{"formula": "K2 S2 Se1", "sg": "Cmc2_1, no. 36", "xc": "r²SCAN", "D_calc [g/cm^3]": 2.62, "decomposition energy (negative if stable) [meV/atom]": -4, "cohesive energy [eV/atom]": 2.99}
{"formula": "Co1 Na2 Se2", "sg": "Ibam, no. 72", "xc": "r²SCAN", "D_calc [g/cm^3]": 3.81, "decomposition energy (negative if stable) [meV/atom]": -15, "cohesive energy [eV/atom]": 3.29}
{"formula": "CsUO3Cl", "sg": "C2/m", "xc": "r²SCAN", "D_calc [g/cm^3]": 5.27, "decomposition energy (negative if stable) [meV/atom]": 11, "cohesive energy [eV/atom]": 5.58}
{"formula": "Cs2 F6 Te1", "sg": "Fm-3m, no. 225", "xc": "GGA-PBE", "D_calc [g/cm^3]": 3.82, "decomposition energy (negative if stable) [meV/atom]": 11, "cohesive energy [eV/atom]": 3.66}